First-principles data

Within SOGGA11, ZnPtRhHf (space group I-4m2) is found to have a bulk resistivity × MFP, basal plane of 43.27 10⁻¹⁶ Ω m² and a ρλ product along [001] of 6.159 10⁻¹⁶ Ω m². Within HSE, BaMgCu (space group P4/nmm) is found to have an E_form of -0.04 eV/atom. Ta4N2PAs (space group P-6m2) was studied in HSE, where its E_form equals -0.73 eV/atom. AgSi (space group Immm) was studied in GGA-PBEsol, where its E_form equals 0.19 eV/atom. Within GGA-PBEsol, Cu2TiMg (space group P4/mmm) is found to have an E_form of -0.08 eV/atom. HfW2S6 (space group P-31m) was studied in vdW-DF-C09, where its D(E) averaged from about 0.2 eV below to about 0.2 eV above EF equals 0.454 states/eV per atom. Within LDA, ZnAgCuSiSe4 (space group I-4) is found to have a mixing enthalpy with respect to I-42m Cu2ZnSiSe4 and I-42m Ag2ZnSiSe4 of 5.626 meV per atom. Sn2AgTe3 (space group Immm) (ε = +3% along [010], all other strain components zero) was studied in LDA, where its minimum optical phonon frequency ω_min at the Γ point (imaginary modes negative) equals -33.70 cm^-1. Within GGA-PBEsol, InAlN2 (space group Pmc21) (-1.6% biaxial strain in the (010) plane) is found to have a cell volume per atom of 12.5 A^3/atom. Within r2SCAN0, SrGeSSe (space group P4/mmm) is found to have a cell volume per atom of 25.5 A^3/atom. Within GGA-PBEsol, Zn2CdMgSe4 (space group R3m) (remark: without LO-TO splitting) is found to have a maximum zone-center phonon frequency (no LO-TO splitting) of 305 cm^-1. NiCo3Rh2Ti2 (space group Fmmm) (under uniaxial strain of +2.4% in the [001] direction) was studied in HSE, where its calculated band-gap energy equals 0.00 eV.